DFT results

## chalcopyrite zinc silicon diphosphide, (101) facet
r²SCAN results
E_surf: 1.1 J/m2